DFT results

Formula & Space group & Functional & Median optical transition energy [eV] \\
\hline
Os2RuP12 & P-1, #2 & DFT-HSE06 & 5.128 \\
Sb2SSe2 & C2/m, #12 & r2SCAN+D3(BJ) & 2.455 \\